At the optPBE-vdW level, W₆SnPb intermetallic (Pm-3) (m/n superlattice, m = 1, n = 1) shows a bulk modulus of 229 GPa.

At the GGA-PBEsol level, LaAlTe₂ (lanthanum aluminum telluride) (Pm) shows a bulk modulus of 55 GPa.